First-principles data

[r2SCAN] interstitial F at the coincidence interface of Si-terminated CoSi2(111) with Si-terminated 3C-SiC(111), one solute atom per 1.10 nm², matched at 9:13 surface cells, rotated by 13.9°, SiC strained by 1.5% and 1.5% (remark: not checked against measurements; an idealized interface, with no sites tried inside the SiC): free-surface segregation energy from its most stable form, which pushes one Co off its site into an interstice, in bulk CoSi2 (negative if bound) (solute on the CoSi2 fracture surface) = -3.15 eV
[r2SCAN] interstitial B at the coincidence interface of Si-terminated CoSi2(111) with N-terminated WC-type TaN(0001), one solute atom per 0.86 nm², matched at 7:12 surface cells, rotated by 10.9°, TaN strained by -2.2% and -2.2% (remark: not checked against measurements; an idealized interface, with no sites tried inside the TaN; it's nearly two separate defects in one place; a lower structure may exist; the clean interface may be only metastable; on the faces it's nearly two separate defects; the conductor would break within itself first; the fracture surfaces are metastable): free-surface segregation energy from its most stable form, which pushes one Co off its site into an interstice, in bulk CoSi2 (negative if bound) (solute on the TaN fracture surface) = -2.88 eV